DFT results

At the DFT-r2SCAN level, SrMgPt2Zn2 [P-3m1] shows a principal component of the electric field gradient at the strontium site of -4.41 ×10²¹ V/m², a Sr quadrupolar asymmetry parameter ηQ of 0.00, a magnitude of the Sr quadrupole coupling constant of 32.5 MHz, a Sr NQR frequency ν_NQR (highest line) of 5.42 MHz, a principal component of the electric field gradient at the magnesium site of 0.60 ×10²¹ V/m² and a Mg quadrupolar asymmetry parameter ηQ of 0.00.